According to r2SCAN+rVV10, N replacing As in Al4Sb3As in P-43m, #215 (ordered phase of the alloy) has a Bader charge on N for defect charge state q = 0 of -2.47 e.
According to DFT-r2SCAN, N replacing O in bixbyite indium sesquioxide (remark: this charge state isn't settled) has a Bader charge on N for defect charge state q = +5 of 0.48 e.